Simulation summary

formula; system; method; remark; result
tetragonal rutile stannic oxide; Ga atom occupying a Sn lattice site (Ga_Sn), lowest-energy structure taken separately for each charge; DFT-HSE06; "the supercell may bias an open shell's anisotropy; not checked against measurements"; "shift of the defect formation energy on -1.5% hydrostatic volume change, q = +1, Fermi level pinned at the valence band maximum -35 meV; shift of the defect formation energy on +1.5% hydrostatic volume change, q = +1, Fermi level pinned at the valence band maximum 27 meV; ΔE_form (-2% biaxial strain, (001) plane, q = +1, EF at VBM) -48 meV; ΔE_form (+2% biaxial strain, (001) plane, q = +1, EF at VBM) -9 meV; ΔEf (q = +1, EF = E_VBM) at -1% strain under uniaxial stress along [100] -7 meV; ΔEf (q = +1, EF = E_VBM) at +1% strain under uniaxial stress along [100] -1 meV"
m-hafnia; H–H defect pair (H_i–H_i), lowest-energy structure taken separately for each charge; DFT-HSE06; not checked against measurements; "ΔEf (q = 0) at a hydrostatic volume change ΔV/V0 = -1.5% 67 meV; ΔEf (q = 0) at a hydrostatic volume change ΔV/V0 = +1.5% -58 meV; strain-induced shift in formation energy under -2% in-plane biaxial strain on (001), charge state q = 0 167 meV; ΔEf (q = 0) at -1% strain under uniaxial stress along [100] 3 meV; ΔEf (q = 0) at +1% strain under uniaxial stress along [100] -6 meV"
4H-silicon carbide; vacancy–As defect pair (Vac_C–As_Si), lowest-energy structure taken separately for each charge; DFT-HSE06; not checked against measurements; "ΔEf (q = 0) at a hydrostatic volume change ΔV/V0 = -1.5% 19 meV; ΔEf (q = 0) at a hydrostatic volume change ΔV/V0 = +1.5% -30 meV; strain-induced shift in formation energy under +2% in-plane biaxial strain on (001), charge state q = 0 -18 meV; change in defect formation energy at -1% strain under uniaxial stress along [100] for charge state 0, most favorable orientation -165 meV; change in defect formation energy at +1% strain under uniaxial stress along [100] for charge state 0, most favorable orientation -78 meV"
zinc-blende gallium(III) phosphide; vacancy–N defect pair (Vac_P–N_P), lowest-energy structure taken separately for each charge; DFT-HSE06; not checked against measurements; "shift of the defect formation energy on -1.5% hydrostatic volume change, q = +3, Fermi level pinned at the valence band maximum -9 meV; shift of the defect formation energy on +1.5% hydrostatic volume change, q = +3, Fermi level pinned at the valence band maximum 1 meV; ΔEf at +2% biaxial strain in the (001) plane, lowest-energy defect orientation, q = +3, EF = E_VBM 283 meV; ΔE_form (-1% strain, uniaxial stress ∥ [110], q = +3, EF at VBM, most stable orientation) 158 meV; ΔE_form (+1% strain, uniaxial stress ∥ [110], q = +3, EF at VBM, most stable orientation) 52 meV"